First-principles data

compound & space group & system & method & remark & result \\
\hline
BPSG with an atomic ratio B:P:Si = 3:2:14 (modeled as Si28B6P4O75) & - & reaction P-O + H2 → P-H + H-O of one molecule with one P-O bond, at one 1.56 Å bond picked for a low transition state, with the attacked P bonded to 4 O, and the leaving O to 1 P and 1 Si at an angle of 152° to the bond & transition-state theory on r²SCAN+rVV10 & not checked against measurements; the glass is a bond-switching model; other bonds change too; the highest of 3 saddles; the H passes by way of another atom; rough, as the saddle's unstable mode wasn't resolved; a higher saddle may lie on the way; no tunnelling or back reaction & base-10 logarithm of the ZPE-inclusive rate prefactor in s⁻¹ at 25 °C 12.2; log₁₀ k (k in s⁻¹, from the reactant complex, 400 °C) 2.1; common logarithm of the rate per bond in s⁻¹ at sorption equilibrium with 1 bar of gas at 400 °C -7.0; base-10 logarithm of the ZPE-inclusive rate prefactor in s⁻¹ at 400 °C 12.2; log₁₀ k (k in s⁻¹, from the reactant complex, 900 °C) 6.3; common logarithm of the rate per bond in s⁻¹ at sorption equilibrium with 1 bar of gas at 900 °C -1.4 \\
gaseous MoH2(NH2NH)Cp & - & - & ωB97X-D3(BJ) & - & dipole moment 3.83 D \\
sinoite (Si2N2O) & - & complex formed by phosphorus at the silicon position and the hydrogen interstitial, charge +1, spin 1/2, about C1 symmetry, nucleus: O with 1 P at 1.55 Å and 1 Si at 1.68 Å, 2.4 Å from the atom with the most spin & hybrid DFT (HSE06) & this charge is never the stable one & net p-electron spin within the atom's projector augmented-wave sphere 0.016 electrons \\
dissociative (e,2e) reaction of gas-phase SnS leading to S⁺ and atomic Sn & - & - & ωB97M-V//ωB97X-D3(BJ) & not checked against measurements; an atom's spin-orbit lowering may be too small & thermochemical threshold E_th(0 K) 15.16 eV \\
3R-MoS2 & - & aluminum interstitial, in the growth that favours it most, with chemical potentials relative to the elements of -1.21 eV for Al & r²SCAN+rVV10 with HSE06 band edges & a lower state may be missing; not checked against measurements & formation energy at the VBM for charge state +2 1.23 eV; formation energy at the VBM for charge state +1 1.75 eV; ΔH_f (E_F = E_VBM + E_g/2) 2.46 eV \\
SiCl3CH2CHCH2 adsorbate on the Co/Si-terminated CoSi2(110) facet & - & - & optB88-vdW//rev-vdW-DF2 & the same calculation in rev-vdW-DF2 missed its lab check & E_ads (negative if bound) -1.48 eV; formation energy w.r.t. CH4(g) + SiH4(g) + HCl(g) + H2(g) -1.18 eV \\
atomic O adsorbed on fluorinated anatase TiO2(101), with 5.2 terminal F and 5.2 bridging F per nm² & - & coverage 0.86 per nm² & r²SCAN+rVV10 & - & shortest adsorbate–surface O–Ti distance 2.11 angstrom; minimum O–O bond length, adsorbate to surface 1.46 angstrom \\
SiH4 adsorbed on Ir(111) precovered with 7.8 F per nm² & - & 1.03 nm² cell & r²SCAN+rVV10//rev-vdW-DF2 & the same calculation in rev-vdW-DF2 missed its lab check on clean surfaces; an adsorbed state may be short-lived; only a state on top of the layer, and a chemisorbed one may have been missed; it may split as it lands & E_ads (negative if bound) -0.18 eV \\
layered hexagonal (held flat) Al0.75Sc0.25N with Y on 16.7% of the cation sites & - & clamped to the wurtzite phase's (0001) plane at +1% biaxial strain, one quasi-random Al28Sc12Y8N48 cell & r²SCAN+rVV10 & - & CN_eff(N) 3.6; average bond distance of N to its bonded neighbors 1.963 angstrom \\
0.5 ML O(3-fold hollow)/Mo(110)-(2×1) & - & surface O atom (bonded to 3 Mo, and to Al of the adsorbate; 0.2 Å above the adsorbate-free surface's top heavy atom) beside intact adsorbed AlCl3, coverage 0.89 per nm² & RPBE ΔSCF on r²SCAN+rVV10 geometries & its lab check passed, but had no case like this; at best metastable, as a reacted form is lower & O 1s core-level binding energy (CLBE, Fermi-level reference, aligned to one measured peak) 531.07 eV \\
diamond cubic Si & - & substitutional cobalt, in its lowest form at each charge & hybrid DFT (HSE06) & - & ε(-1/-2) − E_VBM at ΔV/V = -1.5% (hydrostatic) 0.941 eV; ε(-1/-2) − E_VBM at ΔV/V = +1.5% (hydrostatic) 0.909 eV; (-1/-2) charge transition level above the VBM at -1% strain under uniaxial stress along [110], most favorable defect orientation 0.918 eV; (-1/-2) charge transition level above the VBM at +1% strain under uniaxial stress along [110], most favorable defect orientation 0.918 eV \\
gas-phase dissociation ScCl2(NEtMe)⁺ (rearranged) → ScCl2 + NEtMe⁺ (rearranged) & - & - & ωB97M-V//ωB97X-D3(BJ) & not checked against measurements & energy change on dissociation at 0 K 1.03 eV \\
the gas-phase dissociation Co(SiH3)(CO)2 → Co(SiH3)(CO) + CO & - & - & PBE0-D3(BJ)//ωB97X-D3(BJ) & not checked against measurements; a ground state's spin is unsure & 0 K bond dissociation energy 1.00 eV \\
hydrogenated amorphous carbon (a-C:H) with 36% H (modelled as C96H54) & - & one Kr atom, at one cell's bottleneck, centred 1.64 Å from the nearest atom of the undisturbed glass, closest contact Kr to H 2.14 Å & rev-vdW-DF2 on r²SCAN+rVV10 geometries & not checked against measurements; the glass is a bond-switching model & permeation barrier (highest point on the lowest-barrier path through the glass, relative to the free gas) 2.40 eV; diffusion activation energy E_D (maximum along the most favourable pathway through the glass, measured from the most stable site) 2.79 eV \\
gas-phase dissociation MgCpBr⁻ → MgBr + Cp⁻ & - & - & ωB97M-V//ωB97X-D3(BJ) & not checked against measurements & energy change on dissociation at 0 K 2.12 eV \\
elementary step AlClI2* → AlClI* + I* at the Al/Co-terminated (110) surface of CoAl & - & - & harmonic transition-state theory on optB88-vdW//rev-vdW-DF2 & the same calculation in rev-vdW-DF2 missed its lab check on barriers; an adsorbate has partly split & base-10 logarithm of the forward reaction rate constant in s⁻¹ at 200 °C 11.4; base-10 logarithm of the forward reaction rate constant in s⁻¹ at 300 °C 11.6; base-10 logarithm of the forward reaction rate constant in s⁻¹ at 400 °C 11.7 \\
Lu4Ni13C4 & #65 & r2SCAN structure, axes c < a < b & LAK & - & Sharvin conductance per unit area through the (001) plane 0.254 ×10¹⁵ S/m²; Sharvin conductance per unit area through the (100) plane 0.270 ×10¹⁵ S/m²; Sharvin conductance per unit area through the (010) plane 0.324 ×10¹⁵ S/m²; Sharvin conductance per unit area through the (110) plane 0.321 ×10¹⁵ S/m²; Sharvin conductance per unit area through the (101) plane 0.261 ×10¹⁵ S/m²; Sharvin conductance per unit area through the (011) plane 0.276 ×10¹⁵ S/m² \\
beta-Ga2O3 & C2/m & interstitial Mn & r²SCAN with HSE06 band edges & a lower state may be missing; an unsure finite-size correction; such peaks were too low in GaN & E_em (radiative e⁻ capture, initial charge +4) 1.02 eV \\
orthorhombic antipolar Hf0.5Zr0.5O2 (space group No. 61, Pbca) containing silicon on 6.25% of its cation sites & - & clamped to the polar phase's (111) plane at +1% biaxial strain, in its own lowest orientation, one quasi-random Hf15Zr15Si2O64 cell & DFT (PBEsol) & not checked against measurements & shortest pseudocubic lattice parameter 5.034 angstrom; intermediate pseudocubic lattice parameter 5.070 angstrom; pseudocubic long-axis length 5.231 angstrom \\
elementary step AlH(CH3)2* → Al(CH3)2* + H* at the Al/Ni-terminated (110) surface of NiAl & - & - & optB88-vdW//rev-vdW-DF2 & the same calculation in rev-vdW-DF2 missed its lab check & reaction barrier measured from the adsorbed reactant 0.08 eV; apparent activation energy relative to the gas-phase reactant -1.64 eV \\
non-crystalline In–Ga–Zn oxide with [In]:[Ga]:[Zn] = 1:3:6 & - & 13 O atoms (those within 4 Å of the defect) at an O vacancy (charge +2; the missing O was bonded to 2 In, 1 Ga and 1 Zn; nearest metals In at 2.0 Å, Zn at 2.2 Å, Ga at 2.3 Å, In at 2.7 Å and Zn at 3.3 Å) & DFT (r2SCAN) & not checked against measurements; a learned potential made the glass; includes a lasting rearrangement of the glass; without the cell's charged background, about 0.2 eV higher per unit of positive charge & average defect-induced change in the initial-state O 1s binding energy of the same atoms 0.31 eV \\
freestanding (011)-oriented Hf0.5Zr0.5O2 thin film 8 cation layers thick, cut from the ferroelectric orthorhombic Pca2_1 phase & - & polar axis c, Hf and Zr in alternate planes, with 3 HF taken up on each face per 37 Å² cell & r²SCAN+rVV10 & not checked against measurements & d_7,8 (cation layers numbered from the P+ surface) 1.745 angstrom \\
non-crystalline In–Ga–Zn oxide with [In]:[Ga]:[Zn] = 4:1:1 & - & O atom (bonded to 2 In and 2 Zn; 3.56 Å from the defect) at interstitial H (charge +1; as a hydroxyl; nearest metals In at 2.6 Å, In at 2.6 Å, In at 2.7 Å, In at 3.2 Å and In at 3.5 Å) & HSE06 on r²SCAN geometries & such values missed their lab check; a learned potential made the glass; the structure isn't a minimum in HSE06 & electric quadrupole coupling constant C_Q of the O-17 nucleus -2.73 MHz \\
non-crystalline In–Ga–Zn oxide with [In]:[Ga]:[Zn] = 2:2:1 & - & Ga atom (bonded to 4 O at 1.78 to 1.90 Å), defect-free, quenched sample 7 & r²SCAN with semicore states & such values missed their lab check; a learned potential made the glass & nuclear quadrupole coupling constant C_Q of ⁷¹Ga -21.4 MHz \\